Calculated properties

MnSTe in F-43m / HISS / lowest Γ-point phonon frequency excluding acoustic modes (imaginary reported as negative) 111.7 cm-1
InGa<sub>4</sub>PAs<sub>4</sub> in R3m / HSE06 hybrid DFT / lowest Γ-point phonon frequency excluding acoustic modes (imaginary reported as negative) 41.18 cm-1
MgO in R-3m / r2SCAN meta-GGA / lowest Γ-point phonon frequency excluding acoustic modes (imaginary reported as negative) 58.75 cm-1 / directionally averaged lattice thermal conductivity κ<sub>L</sub> at room temperature 20.49 W/m·K / κ<sub>ph</sub>(300 K) perpendicular to the c axis 23.09 W/m·K / lattice thermal conductivity in the c direction at room temperature 15.28 W/m·K / κ<sub>l</sub>,avg (300 K, no isotope scattering) 22.35 W/m·K; vs measured: MgO (Fm-3m): thermal conductivity = 38 W/(m K) (ceramic, 298 K), thermal conductivity = 37.7 W/(m K) (298 K); MgO (cubic, Fm-3m): thermal conductivity = 36 W/(m K)
Li<sub>4</sub>RaSb<sub>2</sub> in R-3m, under biaxial strain of -0.5% in the (0001) plane / HSE06 hybrid DFT / lowest Γ-point phonon frequency excluding acoustic modes (imaginary reported as negative) 60.14 cm-1
Pd<sub>3</sub>Zn in Pm-3m / r2SCAN meta-GGA / lowest Γ-point phonon frequency excluding acoustic modes (imaginary reported as negative) 133.2 cm-1
Lu2Pd2PBiO2 in P4mm / r2SCAN meta-GGA / lowest Γ-point phonon frequency excluding acoustic modes (imaginary reported as negative) 34.34 cm-1
hcp Cd, at a pressure of 1.5 GPa / PET-OMat-S (machine-learned potential) (remark: doubtful: it relaxed to a cell whose proportions differ from the given one's by over 8%) / lowest Γ-point phonon frequency excluding acoustic modes (imaginary reported as negative) 38.67 cm-1
ZrSnS<sub>2</sub>Te<sub>2</sub> in P3m1 / r2SCAN+D3(BJ) / lowest Γ-point phonon frequency excluding acoustic modes (imaginary reported as negative) 21.72 cm-1
BeCa3O4 in I-42m / MACE-MPA-0 (machine-learned potential) (remark: doubtful: it relaxed to a cell whose proportions differ from the given one's by over 8%) / lowest Γ-point phonon frequency excluding acoustic modes (imaginary reported as negative) 182.1 cm-1
InGa<sub>3</sub>As<sub>3</sub>Sb in P3m1 / DFT (PBEsol) / lowest Γ-point phonon frequency excluding acoustic modes (imaginary reported as negative) 37.53 cm-1
ZrGa<sub>2</sub> in P6/mmm, [0001], [11-20] shear strain component = +3% / DFT-LDA / lowest Γ-point phonon frequency excluding acoustic modes (imaginary reported as negative) -29.63 cm-1
Li<sub>2</sub>ThSnSe<sub>4</sub> in P2/m / r2SCAN meta-GGA / lowest Γ-point phonon frequency excluding acoustic modes (imaginary reported as negative) 21.04 cm-1